Simulation summary

Within r2SCAN, the Au-In compound Au10In3 (space group P63/m) is found to have an imaginary dielectric function ε_2 (interband only) at 0.5 eV of 77, an imaginary dielectric function ε_2 (interband only) at 0.75 eV of 68, an imaginary dielectric function ε_2 (interband only) at 1 eV of 29, an imaginary dielectric function ε_2 (interband only) at 1.25 eV of 17, an imaginary dielectric function ε_2 (interband only) at 1.5 eV of 11 and an imaginary dielectric function ε_2 (interband only) at 2 eV of 8.0.
Within r2SCAN, LiCuNp2O2Te2 (space group P-4m2) is found to have a conduction-band effective mass of 2.80 m₀.
Within r2SCAN, FeAl3 (space group P42/mnm) is found to have a bandgap pressure coefficient α_P of -20.6 meV/GPa, a calculated dE_g/d ln V of 2.44 eV, a calculated derivative of the smallest direct gap with respect to ln V of 0.75 eV and a modulus of hydrostatic compression of 119 GPa.
Within r²SCAN shifted to the HSE06 gap, the silver indium fluoride Ag2InF5 (space group Cmcm) is found to have a long-wavelength index of refraction of 1.56, a high-frequency dielectric constant of 2.43, a n at 589 nm of 1.58, a long-wavelength refractive-index anisotropy of 0.055, a birefringence value (Δn) at λ = 589 nm of 0.060 and a V-number of 32.
Within r2SCAN, the lanthanum gallium silicide La4Ga2Si5 (space group P2/m) is found to have an imaginary dielectric function ε_2 (interband only) at 3 eV of 13 and an imaginary dielectric function ε_2 (interband only) at 5 eV of 8.6.
Within r2SCAN, the strontium platinum silicide SrPt3Si2 (space group P63/mmc) is found to have a DOS at the Fermi level (SOC included) of 0.41 per eV per atom.
Within r²SCAN+U+rVV10 shifted to the HSE06 gap, the francium nickel bromide FrNiBr3 (space group P63/mmc) is found to have an E_onset (direct absorption, α = 1/μm) of 3.82 eV, a calculated absorption threshold measured from the band-gap energy of 0.13 eV, an E_onset (direct absorption, α = 10/μm) of 4.09 eV, a direct absorption coefficient at 589 nm of 0.00 per μm and an ideal solar cell efficiency η (thickness L = 0.5 μm, direct absorption) of 0.3 %.
the Nb-Mo compound Nb5Mo3 (space group P4/mmm) was studied in r2SCAN, where its formation enthalpy equals -0.11 eV/atom.
Within r2SCAN, AlAsTe (space group P213) is found to have a bandgap pressure coefficient α_P of -18.1 meV/GPa, a calculated dE_g/d ln V of 1.22 eV, a calculated derivative of the smallest direct gap with respect to ln V of 2.13 eV and a modulus of hydrostatic compression of 67.8 GPa.
Within r2SCAN, the strontium cobalt gallium nitride Sr2CoGaN (space group P4/mmm) is found to have a stiffness coefficient c11 of 105 GPa, a stiffness coefficient c12 of 19.9 GPa, a stiffness coefficient c13 of 24.2 GPa, a stiffness coefficient c33 of 215 GPa, a stiffness coefficient c44 of 30.6 GPa and a stiffness coefficient c66 of 17.1 GPa.
the yttrium manganese rhodium germanide YMnRhGe2 (space group I-4m2) was studied in r2SCAN, where its volume dependence of the magnetic moment, ∂ln m/∂ln V equals 0.61 and its modulus of hydrostatic compression equals 120 GPa.
Within r2SCAN, Sc2ZrAgN (space group P4/mmm) (remark: metallic, and in good metals electrons carry most of the heat) is found to have a bulk modulus divided by modulus of rigidity of 1.67, a speed of sound (longitudinal) of 6.31 km/s, a v_t of 3.64 km/s, an average elastic wave velocity v_m of 4.04 km/s, a Debye temperature of 464 K and a minimum lattice thermal conductivity of 1.1 W/m-K.